Relaxed structures from a DFT study of the reaction MoH2Cp2* + H* → MoH2(Cp)* + CpH* on Si-terminated tetragonal MoSi2(112) precovered with 7.3 H per nm²

They can include metastable forms and reference structures, such as a clean host or a free molecule. Learned potentials proposed many of the starting structures, and made any amorphous part.

A slab (H12Mo32Si80), relaxed in rev-vdW-DF2 with the first 64 atoms held:
124
Lattice="12.8556 0 0 -0.0108 12.8556 0 0 0 27.5" pbc="T T F"
Si 0.033 0.033 6
Si 6.461 0.033 6
Si 3.244 3.247 6
Si 9.672 3.247 6
Si 0.028 6.461 6
Si 6.456 6.461 6
Si 3.239 9.675 6
Si 9.667 9.675 6
Si 4.03 0.817 6.673
Si 10.458 0.817 6.673
Si 0.814 4.031 6.673
Si 7.242 4.031 6.673
Si 4.025 7.245 6.673
Si 10.453 7.245 6.673
Si 0.808 10.459 6.673
Si 7.236 10.459 6.673
Mo 1.63 1.631 7.321
Mo 8.058 1.631 7.321
Mo 4.841 4.845 7.321
Mo 11.269 4.845 7.321
Mo 1.624 8.059 7.321
Mo 8.052 8.059 7.321
Mo 4.836 11.273 7.321
Mo 11.263 11.273 7.321
Si 5.657 2.445 7.968
Si 12.085 2.445 7.968
Si 2.44 5.659 7.968
Si 8.868 5.659 7.968
Si 5.652 8.873 7.968
Si 12.079 8.873 7.968
Si 2.435 12.087 7.968
Si 8.863 12.087 7.968
Si 0.015 0.015 8.641
Si 6.443 0.015 8.641
Si 3.226 3.229 8.641
Si 9.654 3.229 8.641
Si 0.01 6.443 8.641
Si 6.438 6.443 8.641
Si 3.221 9.657 8.641
Si 9.649 9.657 8.641
Mo 4.042 0.829 9.289
Mo 10.47 0.829 9.289
Mo 0.826 4.043 9.289
Mo 7.253 4.043 9.289
Mo 4.037 7.257 9.289
Mo 10.465 7.257 9.289
Mo 0.82 10.471 9.289
Mo 7.248 10.471 9.289
Si 1.642 1.643 9.937
Si 8.069 1.643 9.937
Si 4.853 4.857 9.937
Si 11.281 4.857 9.937
Si 1.636 8.071 9.937
Si 8.064 8.071 9.937
Si 4.847 11.285 9.937
Si 11.275 11.285 9.937
Si 5.639 2.427 10.609
Si 12.066 2.427 10.609
Si 2.422 5.641 10.609
Si 8.85 5.641 10.609
Si 5.633 8.855 10.609
Si 12.061 8.855 10.609
Si 2.417 12.069 10.609
Si 8.845 12.069 10.609
Mo 0.026 0.003 11.265
Mo 6.453 0.01 11.269
Mo 3.231 3.236 11.261
Mo 9.651 3.228 11.252
Mo 0.02 6.452 11.274
Mo 6.434 6.464 11.255
Mo 3.226 9.666 11.277
Mo 9.655 9.663 11.275
Si 7.235 4.022 11.848
Si 4.018 0.821 11.879
Si 10.456 0.81 11.875
Si 0.804 4.032 11.876
Si 4.034 7.23 11.888
Si 10.441 7.244 11.88
Si 0.818 10.447 11.884
Si 7.227 10.462 11.886
Si 1.627 1.637 12.726
Si 8.061 1.643 12.737
Si 11.272 4.832 12.737
Si 4.841 4.859 12.738
Si 1.611 8.046 12.722
Si 4.845 11.272 12.743
Si 11.26 11.271 12.718
Si 8.05 8.029 12.753
Mo 12.049 2.416 13.113
Mo 8.824 5.614 13.15
Mo 5.627 2.407 13.157
Mo 2.406 5.614 13.207
Mo 5.612 8.849 13.203
Mo 12.052 8.832 13.206
Mo 8.845 12.049 13.209
Mo 2.393 12.067 13.213
Si 12.832 0.097 13.844
Si 3.276 3.196 13.844
Si 9.689 3.284 13.849
Si 9.706 9.608 13.844
Si 3.176 9.708 13.846
Si 6.494 12.854 13.85
Si 0.052 6.395 13.86
Si 6.402 6.482 13.864
Si 7.068 4.103 14.301
Si 4.222 0.534 14.502
Si 10.239 0.96 14.485
Si 0.954 3.713 14.482
Si 10.609 6.933 14.485
Si 3.725 7.433 14.496
Si 7.431 10.145 14.497
Si 0.493 10.658 14.492
H 2.89 5.781 14.891
H 12.548 8.983 14.889
H 5.742 9.322 14.892
H 9.325 12.15 14.894
H 2.551 12.527 14.902
H 4.267 0.62 16.001
H 10.314 1.008 15.984
H 0.987 3.775 15.989
H 10.582 7.038 15.989
H 3.834 7.479 15.992
H 7.466 10.26 15.993
H 0.574 10.72 15.99
